crystal  case  method  remark  Marcus capture barrier (hole capture at charge -1) [eV]
baddeleyite-type HfO₂  Ru_Hf, total spin moment of 2 μB in the 0 charge state and 1 μB in the -1 charge state  DFT-r2SCAN  the host also self-traps holes; such barriers missed their lab check, and real ones can be far lower  0.68